Computed values

amorphous HfO2 with 6.7×10¹⁴ OH/cm², reaction [C4H10N]* + HfCl4 → Cl* + [C4H10N]HfCl3 at a full inhibitor layer of butylamine (bound by BuNH2 + OH* → C4H10N* + H2O; 4.2 per nm²), in-plane cell area 1.19 nm², pressure of the gas 10 Pa / transition-state theory on r²SCAN+rVV10 (remark: not checked against measurements; one patch of a glass that a learned potential made; with estimated vibrations) / log10 of the net rate per site in s⁻¹, ignoring competing reactions (150 °C) -2.1 / log10 of the net rate per site in s⁻¹, ignoring competing reactions (250 °C) -2.0 / log10 of the net rate per site in s⁻¹, ignoring competing reactions (350 °C) -1.8
(101) surface of α-cristobalite SiO2 with 4.9 Si–H bonds per nm², reaction Ru(PhEt)(Et-chd) → Ru(PhEt)* + Et-chd (with further changes of bonds; Ru(PhEt)(Et-chd) = (1-ethyl-1,4-cyclohexadiene)(ethylbenzene)ruthenium), in-plane cell area 1.63 nm², pressure of the gas 10 Pa / transition-state theory on rev-vdW-DF2//r²SCAN+rVV10 (remark: this method missed its lab check on sticking probabilities; a lower path may exist; an upper limit; from a constrained structure, not a true saddle; other bonds change too; with estimated vibrations) / log10 of the net rate per site in s⁻¹, ignoring competing reactions (150 °C) -13.0 / log10 of the net rate per site in s⁻¹, ignoring competing reactions (250 °C) -10.6 / log10 of the net rate per site in s⁻¹, ignoring competing reactions (350 °C) -9.0 / log10 of the net rate per site in s⁻¹, ignoring competing reactions (450 °C) -7.8
bare W(110), reaction HfCpCl3 → C5H4Cl3Hf* + H* (by C-H scission; HfCpCl3 = trichloro(cyclopentadienyl)hafnium) at a full inhibitor layer of butanethiol (bound by BuSH → C4H9S* + ½ H2; 6.1 per nm²), less one molecule per cell,, 1.48 nm² cell, gas at 10 Pa / transition-state theory on r²SCAN+rVV10 (remark: not checked against measurements; assumes that the H is carried off; the inhibitors move aside, over an unknown barrier; the reference layer relaxed to a lower form; with estimated vibrations) / log10 of the net rate per site in s⁻¹, ignoring competing reactions (150 °C) -10.3 / log10 of the net rate per site in s⁻¹, ignoring competing reactions (250 °C) -8.7 / log10 of the net rate per site in s⁻¹, ignoring competing reactions (350 °C) -7.5
bare Ru(0001) surface, reaction Ru(tmm)(CO)3 → C7H5O3Ru* + H* (by C-H scission; Ru(tmm)(CO)3 = tricarbonyl(trimethylenemethane)ruthenium) at a full inhibitor layer of 1-octanethiol (bound by OctSH → C8H17S* + ½ H2; 5.7 per nm²), less one molecule per cell,, in-plane cell area 1.57 nm², pressure of the gas 10 Pa / transition-state theory on r²SCAN+rVV10 (remark: not checked against measurements; a higher saddle may lie on the way; assumes that the H is carried off; from a constrained structure, not a true saddle; the inhibitors move aside, over an unknown barrier; the reference layer relaxed to a lower form; the top may be a constrained point on the way into the layer; with estimated vibrations) / log10 of the net rate per site in s⁻¹, ignoring competing reactions (150 °C) -16.1 / log10 of the net rate per site in s⁻¹, ignoring competing reactions (250 °C) -13.4 / log10 of the net rate per site in s⁻¹, ignoring competing reactions (350 °C) -11.5
bare TiN(100) slab, reaction Mo(cht)(CO)3 → C10H7MoO3* + H* (by C-H scission, on the surface's metal atoms; Mo(cht)(CO)3 = tricarbonyl(cycloheptatriene)molybdenum) at a full inhibitor layer of 3-hexyne (bound by hexyne → C6H9* + ½ H2; 2.8 per nm²), less one molecule per cell,, in-plane cell area 1.78 nm², pressure of the gas 10 Pa / transition-state theory on r²SCAN+rVV10 (remark: not checked against measurements; assumes that the H is carried off; from a constrained structure, not a true saddle; its electronic state is in doubt; other bonds change too; with estimated vibrations) / log10 of the net rate per site in s⁻¹, ignoring competing reactions (150 °C) -5.9 / log10 of the net rate per site in s⁻¹, ignoring competing reactions (250 °C) -5.2 / log10 of the net rate per site in s⁻¹, ignoring competing reactions (350 °C) -4.8
bare Cu(111) surface, reaction [C4H7O2]* + Hf(NMe2)4 → NMe2* + [C4H7O2]Hf(NMe2)3* (Hf(NMe2)4 = tetrakis(dimethylamido)hafnium) at a full inhibitor layer of butanoic acid (bound by nPrCOOH → C4H7O2* + ½ H2; 6.1 per nm²), less one molecule per cell,, in-plane cell area 1.48 nm², pressure of the gas 10 Pa / transition-state theory on optB88-vdW//r²SCAN+rVV10 (remark: not checked against measurements; a product has no bond to the surface, and might desorb; with estimated vibrations) / log10 of the net rate per site in s⁻¹, ignoring competing reactions (150 °C) -27.4 / log10 of the net rate per site in s⁻¹, ignoring competing reactions (250 °C) -23.2 / log10 of the net rate per site in s⁻¹, ignoring competing reactions (350 °C) -20.3
β-Si3N4(0001) with a mixed termination of Si-H at 6.0 nm⁻² and NH at 6.0 nm⁻², reaction Si-H* + Ru(dmbd)(CO)3 → Si-Ru(CO)3(dmbd·H)* (Ru(dmbd)(CO)3 = tricarbonyl(2,3-dimethylbutadiene)ruthenium), in-plane cell area 1.50 nm², pressure of the gas 10 Pa / transition-state theory on rev-vdW-DF2//r²SCAN+rVV10 (remark: this method missed its lab check on sticking probabilities; the product can fall back, so it assumes a further step that takes 1 s; with estimated vibrations) / log10 of the net rate per site in s⁻¹, ignoring competing reactions (150 °C) -23.2 / log10 of the net rate per site in s⁻¹, ignoring competing reactions (250 °C) -21.5 / log10 of the net rate per site in s⁻¹, ignoring competing reactions (350 °C) -20.2 / log10 of the net rate per site in s⁻¹, ignoring competing reactions (450 °C) -19.3